{"compound": "amorphous indium zinc oxide with an atomic In:Zn ratio of 1:3", "system": "Zn atom (bonded to 4 O; 3.25 Å from the defect) at an O vacancy (charge 0; the missing O was bonded to 1 In and 3 Zn; nearest metals Zn at 1.6 Å, Zn at 1.8 Å, In at 1.9 Å, Zn at 3.1 Å and Zn at 3.2 Å)", "method": "LAK on r2SCAN geometries", "remark": "such values missed their lab check; a learned potential made the glass; it may ionize in a larger cell", "QCC C_Q for Zn-67 [MHz]": 15.8}
{"compound": "InGaZnO₄ in the amorphous phase", "system": "Zn atom (bonded to 5 O; 2.90 Å from the defect) at interstitial H (charge +1; as a hydroxyl; nearest metals Zn at 2.3 Å, Zn at 2.6 Å, Zn at 2.6 Å, Zn at 2.7 Å and Ga at 2.8 Å)", "method": "LAK on r2SCAN geometries", "remark": "such values missed their lab check; a learned potential made the glass; the sign means little, as η is near 1", "QCC C_Q for Zn-67 [MHz]": -17.2}
{"compound": "amorphous mixed oxide of indium, gallium and zinc in the atomic proportions 1:1:2", "system": "Zn atom (bonded to 5 O; to 4 O without the defect; 3.89 Å from the defect) at an O vacancy holding one H (charge +1; as H on metal; the missing O was bonded to 1 In, 1 Ga and 2 Zn; nearest metals Zn at 1.9 Å, Ga at 1.9 Å, In at 2.2 Å, Zn at 2.4 Å and In at 3.4 Å)", "method": "HSE06 on r2SCAN geometries", "remark": "such values missed their lab check; a learned potential made the glass", "QCC C_Q for Zn-67 [MHz]": 15.8}
{"compound": "amorphous mixed oxide of indium, gallium and zinc in the atomic proportions 4:2:3", "system": "Zn atom (bonded to 4 O; 3.92 Å from the defect) at an O vacancy holding two H (charge +2; as one H on metal and a hydroxyl; the missing O was bonded to 4 In; nearest metals In at 2.1 Å, In at 2.3 Å, In at 2.6 Å, In at 2.6 Å and In at 3.3 Å)", "method": "LAK on r2SCAN geometries", "remark": "such values missed their lab check; a learned potential made the glass", "QCC C_Q for Zn-67 [MHz]": 17.2}
{"compound": "amorphous gallium zinc oxide with an atomic Ga:Zn ratio of 1:2", "system": "Zn atom (bonded to 4 O; 2.70 Å from the defect) at an O vacancy (charge 0; the missing O was bonded to 2 Ga and 1 Zn; nearest metals Ga at 1.5 Å, Ga at 1.6 Å, Zn at 2.0 Å, Zn at 2.7 Å and Zn at 3.6 Å)", "method": "LAK on r2SCAN geometries", "remark": "such values missed their lab check; a learned potential made the glass", "QCC C_Q for Zn-67 [MHz]": 21.8}
{"compound": "amorphous gallium zinc oxide with an atomic Ga:Zn ratio of 1:5", "system": "Zn atom (bonded to 4 O and 1 H; to 4 O without the defect; 2.23 Å from the defect) at interstitial H (charge -1; as H on metal; nearest metals Zn at 1.6 Å, Zn at 1.7 Å, Zn at 2.2 Å, Zn at 2.8 Å and Zn at 3.2 Å)", "method": "HSE06 on r2SCAN geometries", "remark": "such values missed their lab check; a learned potential made the glass; usually not the lowest form at this charge; includes a lasting rearrangement of the glass", "QCC C_Q for Zn-67 [MHz]": -26.2}
{"compound": "amorphous In-Ga-Zn oxide (In:Ga:Zn = 2:1:1)", "system": "Zn atom (bonded to 4 O at 1.88 to 2.06 Å) (the lower in coupling of 2 such), defect-free, quenched sample 3", "method": "HSE06 on r2SCAN geometries", "remark": "such values missed their lab check; a learned potential made the glass", "QCC C_Q for Zn-67 [MHz]": 20.7}
{"compound": "amorphous mixed oxide of indium, gallium and zinc in the atomic proportions 3:1:2", "system": "Zn atom (bonded to 4 O at 1.90 to 2.00 Å), pristine, quenched model 1", "method": "r2SCAN with semicore states", "remark": "such values missed their lab check; a learned potential made the glass", "QCC C_Q for Zn-67 [MHz]": -20.9}